* amorphous In-Ga-Zn-O (In:Ga:Zn = 2:3:1), O atom (bonded to 2 In, 1 Ga and 1 Zn; 3.55 Å from the defect) at an O vacancy (charge +2; the missing O was bonded to 2 In, 1 Ga and 1 Zn; nearest metals In at 2.0 Å, Zn at 2.0 Å, In at 2.4 Å, Ga at 2.6 Å and Ga at 3.6 Å): LAK on r²SCAN geometries (remark: such values missed their lab check; a learned potential made the glass) ¹⁷O quadrupole coupling constant (C_Q) 2.85 MHz
* A-type lanthanum oxide, Mn incorporated on the La sublattice (Mn_{La}), charge 0, spin 2, about C1 symmetry, nucleus: La with 7 O at 2.35 to 2.73 Å, 3.38 Å from the atom with the most spin, mean of 2 alike: HSE (remark: hardly checked against measurements for such a metal; the isotropic part lacks core polarization) isotropic HFCC for lanthanum-139 4.07 MHz, b(¹³⁹La) (A∥ = a_iso + 2b) 0.52 MHz
* α-cristobalite SiO2(101) with a single-silanol density of 4.9 nm⁻², band of the Si-O stretch of OH bonded to Hf and Si (one mode per cell) at the reacting site after the step O-HfCl3* + NH3 → O-HfCl2(NH2)* + HCl (earlier: HfCl4 binds at O-H and loses Cl as HCl), 1.6 nm² cell: GGA-PBEsol (remark: such values missed their lab check in r2SCAN+rVV10; another conformer than in r2SCAN+rVV10; the product may have lower forms) harmonic frequency ω 815 cm-1
* hydroxylated (-111) surface of monoclinic HfO2 with 2.3 terminal and 2.3 bridging OH groups per nm², C atom (bonded to 3 H and Si; one of 3 alike) of intact adsorbed SiMe3(OH), coverage 0.76 per nm²: r²SCAN on r²SCAN+rVV10 geometries Q_Bader of C (ground state) -0.74 e, Bader charge on core-ionised C, counting the hole's positive charge -1.39 e, gain in QTAIM electron population of the adsorbate due to the core hole (exaggerates the charge transfer) 0.08, peak-to-peak variation of the initial-state carbon 1s shift among like atoms 0.15 eV
* Si vacancy near the HfO2/Si(001) interface, 4.6 Å into the Si from interface 2, the lower (001) face of Si against HfO2, at a site bonded to 4 Si: HSE (remark: one site in one model; this method missed its lab check) isotropic 29Si hyperfine splitting constant of the atom bearing the most spin density, in the +1 charge state -261.6 MHz
* Ni-Al compound Ni2Al3 (P-3m1), Nb solute, rich limits set by the pure elements or spontaneous vacancies, ignoring other compounds: PBEsol on r²SCAN geometries (remark: the same calculation in r2SCAN missed its lab check; this route is in doubt) equilibrium Ea for Al-vacancy-assisted diffusion from the ground-state site, Ni-rich 2.51 eV, Q (V_Al mechanism, equilibrium, Al-rich, from the most stable site) 3.55 eV
* Zr at the Rh/TiN coincidence phase boundary with (111) planes facing each other and Ti-terminated TiN, most stable site, one solute atom per 1.00 nm², matched at 16:13 surface cells, rotated by 13.9°, TiN strained by -0.4% and -0.4%: r²SCAN (remark: an idealized interface, with no sites tried inside the TiN) shortest Zr-Rh distance from the solute 2.69 Å, net atomic charge of the Zr solute (Bader) 1.71 e, Hirshfeld magnetic moment of the Zr solute 0.00 μB, Zr solute Voronoi volume 14.5 Å3
* PtSi (platinum silicide) (Pnma), free-standing (100) nanofilm (thickness 1.68 nm), 24 atomic layers, both faces Si-terminated and cut 0.96 Å above the next Pt layer, 300 K, current along [010]: RPBE on rescaled r²SCAN geometries (remark: not checked against measurements) ballistic-limit G/W (chemical potential shift Δμ = -0.2 eV) 9.12 G₀/nm, ballistic-limit G/W (chemical potential shift Δμ = -0.1 eV) 8.35 G₀/nm, ballistic-limit G/W (chemical potential shift Δμ = +0.1 eV) 7.18 G₀/nm, ballistic-limit G/W (chemical potential shift Δμ = +0.2 eV) 7.29 G₀/nm
* Ti3AlC(001)/amorphous HfO2/Ti3AlC(001), added O atom (bonded to 1 Al at 1.85 Å, 1 Hf at 2.02 Å and 2 Ti at 2.22 to 2.36 Å; 1.2 Å outside the electrode's outer plane) at interstitial O (1.2 Å outside the electrode's outer plane) in a stack: r²SCAN ΔSCF (remark: atoms' shifts narrowly missed their lab check; one small model of the interface; includes a wider rearrangement of the stack; the stack's own moments are left out; the shift's zero is unsure by a few tenths of an eV) O 1s BE shift (reference: mean peak position in defect-free amorphous HfO2, 3–5.5 Å from the metal) -0.44 eV
* N diffusion along the Ir(111)/O-terminated α-quartz SiO2(0001) coincidence interface, matched at 13:4 surface cells, rotated by 13.9°, SiO2 strained by -0.4% and -0.4%: r²SCAN (remark: this method missed its lab check; an idealized interface; some host atoms leave their sites in the lowest form) excess energy of N on an interstitial site over the most favorable N configuration there 0.00 eV
* low-k organosilicate glass (SiCOH) with a 1:3 CH3:Si ratio (Si30C10O55H30 supercell), reaction Si-CH3 + HBr → Si-Br + CH4 of one molecule with one Si-CH3 bond, at one 1.83 Å bond picked for a low transition state, with the attacked Si bonded to 3 O and 1 C, and the leaving C to 3 H and 1 Si at angles of 110°, 110° and 112° to the bond, at the transition state: r²SCAN+rVV10 (remark: the glass is a bond-switching model) QTAIM charge of the attacked Si center 3.18 e, leaving C Bader charge -0.44 e, Bader charge of the bromine from the molecule -0.66 e, net Bader charge on the transferring H 0.03 e
* Al substituting for Cu at the Σ5 (310)[001] symmetric tilt grain boundary in θ-CuAl2, 1.1 solute atoms per nm²: PBEsol + Landauer transport (remark: the same calculation in r2SCAN missed its lab check on pure metals' clean boundaries; may include another fault beside the boundary; the solute hardly binds there; the solute's site lies off the boundary plane; may not be converged) solute-induced increase in specific grain boundary resistance 0.049 fΩ m², area-specific resistance 0.496 fΩ m², mean electron reflection probability 32.2 %, conductance per area from the Landauer formula 0.6488 ×10¹⁵ S/m²
* amorphous gallium zinc oxide with an atomic Ga:Zn ratio of 1:1, Ga atom (bonded to 4 O at 1.84 to 1.87 Å) (the higher in coupling of 2 such), defect-free, quenched sample 7: r²SCAN (remark: such values missed their lab check; a learned potential made the glass) ⁷¹Ga QCC (C_Q) 15.8 MHz, asymmetry parameter η of the electric field gradient tensor 0.29
* the reaction AlH(CH3)2* → Al(CH3)2* + H* on Al/Ir-terminated IrAl(110) precovered with 9.8 F per nm², 1.02 nm² cell: harmonic transition-state theory on RPBE//rev-vdW-DF2 (remark: the surface itself rearranges; an adsorbed state may be short-lived; the layer has a lower arrangement that the search missed; the saddle has no imaginary mode on a rigid slab; the layer rearranges into a higher form than its reference, and a lower one may exist; the search may have missed a lower arrangement of the layer; may include a further rebuilding of the surface) log10 of the reverse reaction rate per site in s⁻¹ at unit coverages and 300 °C 5.7
* amorphous indium gallium oxide with an atomic In:Ga ratio of 1:2, Ga atom (bonded to 4 O; 2.84 Å from the defect) at interstitial H (charge -1; as H on metal; nearest metals Ga at 1.5 Å, Ga at 1.9 Å, Ga at 2.8 Å, In at 3.0 Å and Ga at 3.1 Å): LAK on r²SCAN geometries (remark: such values missed their lab check; a learned potential made the glass; usually not the lowest form at this charge) ⁷¹Ga QCC (C_Q) 16.1 MHz
* F2 on clean Ni(111), coverage 1.20 per nm², reacted: split into 2 × F (on Ni), 1 F-F bond opened: rev-vdW-DF2 length of the shortest adsorbate-to-surface F-Ni bond 1.99 Å
* Bi solute atom at the [1-10]-axis Σ3 symmetric tilt CSL boundary on the (111) plane of bcc Mo, substituting on the most open Mo site, one solute atom per 0.69 nm²: r²SCAN (remark: this method missed its lab check) ΔE_seg (bulk Mo substitutional reference, negative = exothermic segregation) -1.76 eV
* reaction Ti(N(CH3)2)2Cl* → Ti(N(CH3)2)Cl* + N(CH3)2* on Si/Ti-terminated Ti5Si3(0001): harmonic transition-state theory on optB88-vdW//rev-vdW-DF2 (remark: the same calculation in rev-vdW-DF2 missed its lab check on barriers; the program warned about an electronic state) base-10 logarithm of the forward reaction rate constant in s⁻¹ at 200 °C 7.2, base-10 logarithm of the forward reaction rate constant in s⁻¹ at 300 °C 8.2, base-10 logarithm of the forward reaction rate constant in s⁻¹ at 400 °C 9.0, log10 of the reverse reaction rate per site in s⁻¹ at unit coverages and 300 °C 8.7
* amorphous indium zinc oxide with an atomic In:Zn ratio of 1:2, O atom (bonded to 2 In and 1 Zn; to 2 In and 2 Zn without the defect; 2.70 Å from the defect) at an O vacancy holding two H (charge 0; as two H on metals; the missing O was bonded to 2 In and 1 Zn; nearest metals Zn at 1.8 Å, In at 1.9 Å, In at 2.4 Å, In at 3.1 Å and Zn at 3.6 Å): r²SCAN (remark: such values missed their lab check; a learned potential made the glass) ¹⁷O quadrupole coupling constant (C_Q) 4.61 MHz, asymmetry parameter η of the electric field gradient tensor 0.89
* bare Ir(111), band of the antisymmetric deformation of CH3 bonded to N (the lower in wavenumber of 2 such; one mode per cell) at the reacting site after the step SiMe3* → SiMe2* + Me* (earlier: SiMe3(NMe2) dissociates at its bond to NMe2), 1.0 nm² cell: rev-vdW-DF2 (remark: such values missed their lab check in r2SCAN+rVV10; the product may have lower forms) harmonic frequency ω 1343 cm-1
* CaO (calcium oxide) (Fm-3m), cleavage along the (211) plane, cut between atomic planes 0.98 Å apart, with Ca and O outermost on both sides: r²SCAN rigid decohesion energy at an opening of 0.15 Å 0.100 J m-2, rigid decohesion energy at an opening of 0.3 Å 0.356 J m-2, rigid decohesion energy at an opening of 0.45 Å 0.714 J m-2, rigid decohesion energy at an opening of 0.6 Å 1.135 J m-2, rigid decohesion energy at an opening of 0.8 Å 1.738 J m-2, rigid decohesion energy at an opening of 1.05 Å 2.490 J m-2
* post-reaction complex for the gas-phase ligand metathesis Ga(C2H5)3 + Ga(CH3)3 → Ga(C2H5)2(CH3) + Ga(C2H5)(CH3)2, singlet: r²SCAN-D4//ωB97X-D3(BJ) (remark: not checked against measurements) H(298 K) − ΣH(free reactants, 298 K) -45.1 kJ mol⁻¹
* β-Si3N4(0001) with NH2 and NH coverages of 6.0 and 6.0 nm⁻², band of the Si-N stretch of NH2 bonded to Hf and Si (one mode per cell) at the reacting site before the step N-Hf(NH2)(NMe2)2* + NH3 → N-Hf(NH2)2(NMe2)* + HNMe2 (earlier: Hf(NMe2)4 binds at N-H and loses NMe2 as HNMe2, then NH3 replaces the grafted group's NMe2 with NH2, releasing HNMe2), 1.5 nm² cell: rev-vdW-DF2 average bond length for the stretching mode 1.772 Å
* MoSi2 (molybdenum disilicide) (I4/mmm), migration of the Cl interstitial, on the way Cl takes a site of Si and pushes that atom out: r²SCAN (remark: not checked against measurements) energy barrier to diffusion parallel to the (001) plane uncorrected for zero-point vibrations 1.26 eV, ZPE-corrected diffusion barrier in the (001) plane 1.23 eV